Computed values

[DFT (PBE)] WTiSi2 in P-6m2, (010) surface, 7.4 Å film: surface energy γ = 2.1 J m⁻²
[DFT (PBEsol)] Sc4AlN5 in Immm, (010) surface, 4.4 Å film: surface energy γ = 1.2 J m⁻²
[MACE-MPA-0 (machine-learned potential)] Al2AsGaSb2 in Imm2, #44, (100) facet, 6.4-Å-thick slab: surface energy γ = 0.5 J m⁻²
[DFT (PBE)] Sn4C3Ge in P3m1, (11-20) surface, 3.8 Å film: surface energy γ = 0.7 J m⁻²